{"compound": "Sc7Zr3S12", "space_group": "P-3", "method": "r2SCAN+rVV10", "magnetic moment per atom [μB/atom]": 0.00}